DFT results

Q: What does DD-r2SCAN give for a carbon atom occupying an oxygen lattice site in HfO2 [Pca21, No. 29] (O site with Hf coordination number 4 and average bond distance 2.18 Å, supercell moment 0 μB for charge +4, 1 μB for charge +3, metastable atomic arrangement for charge +3) (remark: it has rearranged away from the named sites; such values missed their lab check)?
A: The vertical emission energy for radiative electron capture at charge state +4 is 0.72 eV, the vertical defect-to-conduction-band transition energy, initial charge +3 is 3.50 eV, the vertical PL energy, valence band hole captured by the defect at q = +3 is 3.38 eV and the E_abs for hole photoemission to the valence band from q = +4 (vertical) is 6.16 eV.

Task: estimate the hybrid DFT (HSE06) result for a complex of a carbon atom occupying a silicon lattice site and a boron atom occupying a silicon lattice site in β-Si3N4 (spin-polarized, total moment 1 μB at charge state 0 and 0 μB at charge state -1, not the lowest-energy structure but a metastable one at charge state -1) (remark: the pair isn't bound at some charges; such energies were too low in their lab check).
Answer: vertical emission energy for radiative electron capture at charge state 0 3.18 eV, vertical defect-to-conduction-band transition energy, initial charge -1 5.00 eV, vertical PL energy, valence band hole captured by the defect at q = -1 0.77 eV and E_abs for hole photoemission to the valence band from q = 0 (vertical) 2.59 eV

Task: estimate the HISS result for vanadium (V, which isn't a vacancy) on Y's site in cubic Y2O3 [Ia-3] (on the Y site with 6 O neighbours at a mean 2.28 Å, net spin 2 μB at charge 0 and 3 μB at charge -1) (remark: such values missed their lab check).
Answer: vertical emission energy for radiative electron capture at charge state 0 0.50 eV and vertical defect-to-conduction-band transition energy, initial charge -1 3.31 eV

Q: What does DFT (r2SCAN) give for platinum at a substitutional site in diamond (C) (spin state with total moment 1 μB for defect charge +1 and 0 μB for defect charge 0) (remark: the spin is unsure; a lower electronic state was found; such energies were too low in their lab check)?
A: The vertical emission energy for radiative electron capture at charge state +1 is 1.97 eV, the vertical defect-to-conduction-band transition energy, initial charge 0 is 2.59 eV, the vertical PL energy, valence band hole captured by the defect at q = 0 is 1.77 eV and the E_abs for hole photoemission to the valence band from q = +1 (vertical) is 2.39 eV.

Task: estimate the HISS result for a gold atom occupying an aluminum lattice site in AlN (spin state with total moment 3 μB for defect charge +1 and 2 μB for defect charge 0) (remark: such values missed their lab check).
Answer: vertical emission energy for radiative electron capture at charge state +1 4.52 eV, vertical defect-to-conduction-band transition energy, initial charge 0 5.66 eV, vertical PL energy, valence band hole captured by the defect at q = 0 0.96 eV and E_abs for hole photoemission to the valence band from q = +1 (vertical) 2.10 eV

Q: What does DFT (r2SCAN) give for a vanadium atom occupying an aluminum lattice site in rhombohedral LaAlO3 (spin state with total moment 2 μB for defect charge 0 and 3 μB for defect charge -1) (remark: such energies were too low in their lab check)?
A: The vertical emission energy for radiative electron capture at charge state 0 is 0.06 eV, the vertical defect-to-conduction-band transition energy, initial charge -1 is 1.76 eV, the vertical PL energy, valence band hole captured by the defect at q = -1 is 2.63 eV and the E_abs for hole photoemission to the valence band from q = 0 (vertical) is 4.33 eV.

Q: What does DD-r2SCAN give for W on Al's site in α-Al2O3 [R-3c] (net spin 0 μB at charge +3 and 1 μB at charge +2) (remark: a lower state was found; such values missed their lab check)?
A: The vertical emission energy for radiative electron capture at charge state +3 is 5.74 eV, the vertical defect-to-conduction-band transition energy, initial charge +2 is 8.37 eV, the vertical PL energy, valence band hole captured by the defect at q = +2 is 1.78 eV and the E_abs for hole photoemission to the valence band from q = +3 (vertical) is 4.41 eV.

Task: estimate the DFT (r2SCAN) result for a complex of a carbon monovacancy and a sulfur atom occupying a carbon lattice site in 4H-SiC [P63mc, No. 186] (at two h-type C lattice sites, spin moment 1 μB in the +1 charge state and 0 μB in the 0 charge state) (remark: such energies were too low in their lab check).
Answer: vertical emission energy for radiative electron capture at charge state +1 0.78 eV, vertical defect-to-conduction-band transition energy, initial charge 0 1.80 eV, vertical PL energy, valence band hole captured by the defect at q = 0 0.80 eV and E_abs for hole photoemission to the valence band from q = +1 (vertical) 1.83 eV

Task: estimate the DFT (r2SCAN) result for a complex of an arsenic monovacancy and a tin atom occupying a gallium lattice site in GaAs (spin-polarized, total moment 1 μB at charge state +1 and 0 μB at charge state 0, not the lowest-energy structure but a metastable one at charge state +1) (remark: one charge is never the lowest (negative U); such energies were too low in their lab check).
Answer: vertical emission energy for radiative electron capture at charge state +1 0.12 eV and E_abs for hole photoemission to the valence band from q = +1 (vertical) 0.84 eV

Task: estimate the hybrid DFT (HSE06) result for Mn on Ti's site in rutile TiO2 [P42/mnm] (net spin 4 μB at charge -1 and 5 μB at charge -2) (remark: depends on the cell's size; the host also self-traps holes; such energies were too low in their lab check).
Answer: vertical PL energy, valence band hole captured by the defect at q = -2 1.08 eV

Q: What does DD-r2SCAN give for a complex of interstitial lithium and platinum at a substitutional site in Si (spin state with total moment 0 μB for defect charge +1 and 1 μB for defect charge 0) (remark: the spin is unsure; such values missed their lab check)?
A: The vertical emission energy for radiative electron capture at charge state +1 is 0.58 eV, the vertical defect-to-conduction-band transition energy, initial charge 0 is 0.77 eV, the vertical PL energy, valence band hole captured by the defect at q = 0 is 0.38 eV and the E_abs for hole photoemission to the valence band from q = +1 (vertical) is 0.57 eV.

Q: What does DD-r2SCAN give for N on O's site in MgO [Fm-3m] (net spin 1 μB at charge +4 and 0 μB at charge +3) (remark: it has rearranged away from the named sites; an unsure charge correction; such values missed their lab check)?
A: The vertical emission energy for radiative electron capture at charge state +4 is 5.55 eV and the E_abs for hole photoemission to the valence band from q = +4 (vertical) is 3.07 eV.

Task: estimate the DD-r2SCAN result for a phosphorus atom occupying an oxygen lattice site in monoclinic Ga2O3 (O site with Ga coordination number 3 and average bond distance 1.91 Å, supercell moment 1 μB for charge +2, 0 μB for charge +1, metastable atomic arrangement for charge +1) (remark: one charge is never the lowest (negative U); such values missed their lab check).
Answer: vertical emission energy for radiative electron capture at charge state +2 1.39 eV and vertical defect-to-conduction-band transition energy, initial charge +1 3.90 eV